Calculated properties

ωB97M-V/C-PCM//B3LYP-D4 gives the reaction Si(CH$_{2}$SiH$_{3}$)(OH)$_{2}$-NHSiH$_{3}$ + HF + HCl (aq, Si-N cleavage, SiCN cluster model) (with 3 extra water molecules treated explicitly, 1 mol L⁻¹ preassembled etchant, via an associative pathway) (remark: this method missed its lab check; the change with temperature is unreliable; ωB97M-V's Si-N barriers are far below those from measured etch rates) a log10 of the Eyring rate per bond in s⁻¹ (80 °C, 1 mol/L of preassociated etchant) of 8.8.
ωB97M-V/C-PCM//B3LYP-D4 predicts that Al-As bond breaking by OH⁻(aq) in AlAs modeled as an AlCl2(H2O)-AsH2 cluster (microsolvated by 3 additional H2O, c(etchant) = 1 mol/L, bond hydrolysis) (remark: this method missed its lab check; the change with temperature is unreliable; the metal has fewer neighbors than in many solids, so may react far more easily than its film; the metal may hold too few waters; ωB97M-V's barriers on metals are below measured ones) has a log10 of the Eyring rate per bond in s⁻¹ (80 °C, 1 mol/L of etchant) of 8.5.
ωB97M-V/C-PCM//B3LYP-D4 predicts that aqueous H$_{2}$O$_{2}$/H$_{3}$O⁺ oxidation of the In-P bond in the InP model cluster In(OH)$_{2}$(H$_{2}$O)-PH$_{2}$ (3 additional explicit water molecules, 1 M preassociated etchant, stepwise oxidation) (remark: this method missed its lab check; the change with temperature is unreliable; probably too high, as this functional overestimates saddles with a long O-O bond; the metal has fewer neighbors than in many solids, so may react far more easily than its film; the metal may hold too few waters; ωB97M-V's barriers on metals are below measured ones) has a log10 of the Eyring rate per bond in s⁻¹ (80 °C, 1 mol/L of preassociated etchant) of -2.6.
LC-ωPBE-D3(BJ)/SMD//B3LYP-D4 gives In(OH)$_{2}$(H$_{2}$O)–PH$_{2}$ + H$_{3}$O⁺(aq) (In–P acid hydrolysis, InP cluster model) (hydrolysis in 1 M etchant with 4 extra explicit solvent waters) (remark: this method missed its lab check; the change with temperature is unreliable; the metal has fewer neighbors than in many solids, so may react far more easily than its film; the metal may hold too few waters; ωB97M-V's barriers on metals are below measured ones) a log10 of the Eyring rate per bond in s⁻¹ (80 °C, 1 mol/L of etchant) of 1.2 and a log10 of the Eyring rate per bond in s⁻¹ (160 °C, 1 mol/L of etchant) of 3.3.
ωB97M-V/C-PCM//B3LYP-D4 gives the aqueous oxidation of the Si-Sb bond of SiH2(OH)-SbH2 (a cluster model of antimony-doped silicon) by H2O2 with NH3 (3 additional explicit water molecules, 1 M preassociated etchant, stepwise oxidation) (remark: this method missed its lab check; the change with temperature is unreliable) a log10 of the Eyring rate per bond in s⁻¹ (80 °C, 1 mol/L of preassociated etchant) of 2.7.
DLPNO-CCSD(T)/CBS//B3LYP-D4 plus ωB97M-V/SMD solvation gives the Si-O bond-breaking step in wet etching of a silylated oxide or low-k film by aqueous HF$_{2}$⁻ (cluster model SiH(CH$_{3}$)$_{2}$-OSiH$_{3}$) (3 additional explicit water molecules, 1 M etchant, associative mechanism) (remark: this method missed its lab check; the change with temperature is unreliable) a log10 of the Eyring rate per bond in s⁻¹ (80 °C, 1 mol/L of etchant) of -0.2.
ωB97M-V/C-PCM//B3LYP-D4 predicts that the hydrolysis of the Ge-H bond of GeH$_{2}$(SiH$_{3}$)-H (a cluster model of SiGe) by water assisted by H$_{3}$PO$_{4}$ in aqueous solution (direct mechanism with no adduct intermediate, 3 additional explicit waters, etchant concentration 1 mol/L) (remark: this method missed its lab check; the change with temperature is unreliable; ωB97M-V's barriers for Ge and SiGe are far above those from measured etch rates) has a log10 of the Eyring rate per bond in s⁻¹ (80 °C, 1 mol/L of etchant) of -13.6 and a log10 of the Eyring rate per bond in s⁻¹ (160 °C, 1 mol/L of etchant) of -10.4.
PBE0-D3(BJ)/SMD//B3LYP-D4 predicts that the aqueous cleavage of the Ge-O bond of Ge(OH)3-OGe(OH)3 (a cluster model of GeO2) by HF (2 further explicit waters, etchant at 1 mol/L, associative path) (remark: this method missed its lab check; the change with temperature is unreliable) has a log10 of the Eyring rate per bond in s⁻¹ (80 °C, 1 mol/L of etchant) of 5.1.
ωB97M-V/C-PCM//B3LYP-D4 predicts that the aqueous cleavage of the Ti-O bond of Ti(OH)3-OSi(OH)3 (a cluster model of a silicate of Ti) by acid hydrolysis with H3O⁺ (3 further explicit waters, etchant at 1 mol/L, hydrolysis) (remark: this method missed its lab check; the change with temperature is unreliable; the metal has fewer neighbors than in many solids, so may react far more easily than its film; the metal may hold too few waters; ωB97M-V's barriers on metals are below measured ones; forms with a further bridge, which can be much lower, were left out) has a log10 of the Eyring rate per bond in s⁻¹ (80 °C, 1 mol/L of etchant) of 6.2 and a log10 of the Eyring rate per bond in s⁻¹ (160 °C, 1 mol/L of etchant) of 5.7.
DLPNO-CCSD(T)/CBS//B3LYP-D4 plus ωB97M-V/SMD solvation predicts that the cleavage of the Si–Br bond in the Si(SiH$_{3}$)$_{3}$–Br cluster model of halogen-etched silicon by OH⁻ in aqueous solution (direct mechanism with no adduct intermediate, 3 additional explicit waters, etchant concentration 1 mol/L) (remark: this method missed its lab check; the change with temperature is unreliable; rough, as its top isn't a saddle) has a log10 of the Eyring rate per bond in s⁻¹ (80 °C, 1 mol/L of etchant) of 6.2.
r2SCAN-D4/SMD//B3LYP-D4 gives aqueous hydrolysis of the silicon–nitrogen bond by H2O in silicon nitride modeled as the Si(NH$_{2}$)$_{3}$-NH$_{2}$ cluster (1 further explicit water, in pure water, associative path) (remark: this method missed its lab check; the change with temperature is unreliable; ωB97M-V's Si-N barriers are far below those from measured etch rates) a log10 of the Eyring rate per bond in s⁻¹ (80 °C, in pure water) of 0.5 and a log10 of the Eyring rate per bond in s⁻¹ (160 °C, in pure water) of 1.4.
PBE0-D3(BJ)/SMD//B3LYP-D4 predicts that the aqueous cleavage of the Si-O bond of Si(OH)3-OSO2OH (a cluster model of SiO2 in sulfuric acid) by water (helped by NH3) (3 additional explicit water molecules, 1 M etchant, associative mechanism) (remark: this method missed its lab check; the change with temperature is unreliable) has a log10 of the Eyring rate per bond in s⁻¹ (80 °C, 1 mol/L of etchant) of 7.3.